Q: What does r²SCAN give for Mg2Rh10H3 (space group P-3m1) (element: H)?
A: The mean binding energy of hydrogen in the compound is 0.17 eV atom⁻¹, the volume expansion on H insertion, relative to the empty host is 4.8 %, the energy above competing phases after complete H removal is 12 meV/atom, the magnitude of the volume change on inserting all its H is 4.8 % and the mean hydrogen binding energy is 0.17 eV.

Q: What does r²SCAN give for tetragonal V₂PdH₂ (vanadium palladium hydride) (space group I4/mmm) (element: H)?
A: The mean binding energy of hydrogen in the compound is 0.38 eV atom⁻¹, the volume expansion on H insertion, relative to the empty host is 8.3 %, the energy above competing phases after complete H removal is 37 meV/atom, the magnitude of the volume change on inserting all its H is 8.3 % and the mean hydrogen binding energy is 0.38 eV.

Q: What does r²SCAN give for cubic Ni₃InH (nickel indium hydride) (space group Pm3̄m) (element: H)?
A: The mean binding energy of hydrogen in the compound is 0.55 eV atom⁻¹, the volume expansion on H insertion, relative to the empty host is 2.5 %, the energy above competing phases after complete H removal is 71 meV/atom, the magnitude of the volume change on inserting all its H is 2.5 % and the mean hydrogen binding energy is 0.55 eV.

Task: estimate the r²SCAN result for trigonal SrAlGeH (space group P3m1) (element: H).
Answer: mean binding energy of hydrogen in the compound 0.78 eV atom⁻¹, volume expansion on H insertion, relative to the empty host 1.7 %, energy above competing phases after complete H removal -2 meV/atom, magnitude of the volume change on inserting all its H 1.7 % and mean hydrogen binding energy 0.78 eV

Q: What does r²SCAN give for La2Al3GeH2 (space group P1) (element: H)?
A: The mean binding energy of hydrogen in the compound is 0.30 eV atom⁻¹, the volume expansion on H insertion, relative to the empty host is -0.1 %, the energy above competing phases after complete H removal is 0.0 meV/atom, the magnitude of the volume change on inserting all its H is 0.1 % and the mean hydrogen binding energy is 0.30 eV.

Q: What does r²SCAN give for cubic MgPd₃H (magnesium palladium hydride) (space group Pm3̄m) (element: H)?
A: The mean binding energy of hydrogen in the compound is 0.40 eV atom⁻¹, the volume expansion on H insertion, relative to the empty host is 4.5 %, the energy above competing phases after complete H removal is 8 meV/atom, the magnitude of the volume change on inserting all its H is 4.5 % and the mean hydrogen binding energy is 0.40 eV.

Q: What does r²SCAN give for cubic MgRh₃H (magnesium rhodium hydride) (space group Pm3̄m) (element: H)?
A: The mean binding energy of hydrogen in the compound is 0.44 eV atom⁻¹, the volume expansion on H insertion, relative to the empty host is 4.6 %, the energy above competing phases after complete H removal is 71 meV/atom, the magnitude of the volume change on inserting all its H is 4.6 % and the mean hydrogen binding energy is 0.44 eV.